native-oxide model for ruthenium consisting of a disordered RuO2 layer on Ru(0001) with 3.8 OH per square nanometre, bis(cyclopentadienyl)ruthenium adsorbed, A = 1.57 nm² per cell by r2SCAN+rVV10 (remark: not checked against measurements; one patch of a glass that a learned potential made) → molecular adsorption energy (negative if bound) -1.12 eV
bare Ru(0001), reaction C2H5S* → C2H5* + S* at a full inhibitor layer of diethyl disulfide (bound by Et2S2 → 2 C2H5S*; 2.5 per nm²), 1.57 nm² cell by rev-vdW-DF2//r2SCAN+rVV10 (remark: r2SCAN+rVV10 missed its lab check on layers' densities and losses; the products may lie far above their lowest places) → reaction energy before product desorption 0.03 eV
bare Cu(111) slab, reaction Si(OH)(OtBu)3 → C12H27O4Si* + H* (by C-H scission; Si(OH)(OtBu)3 = tris(tert-butoxy)(hydroxy)silane), A = 1.48 nm² per cell by r2SCAN+rVV10 → transition-state Bader charge of the reacting Cu atom 0.18 e, transition-state Bader charge of the reacting C atom -0.17 e, transition-state Bader charge of the reacting H atom -0.12 e
bare W(110) slab, reaction Hf(NMe2)4 → C8H23HfN4* + H* (by C-H scission; Hf(NMe2)4 = tetrakis(dimethylamido)hafnium) at a full inhibitor layer of benzoic acid (bound by PhCOOH → C7H5O2* + ½ H2; 2.0 per nm²), less one molecule per cell,, 1.48 nm² supercell, gas pressure 10 Pa by transition-state theory on rev-vdW-DF2//r2SCAN+rVV10 (remark: not checked against measurements; assumes that the H is carried off; with estimated vibrations) → log10 of the net turnover frequency in s⁻¹ at 150 °C, neglecting competing reactions 4.1, log10 of the net turnover frequency in s⁻¹ at 250 °C, neglecting competing reactions 4.1, log10 of the net turnover frequency in s⁻¹ at 350 °C, neglecting competing reactions 4.0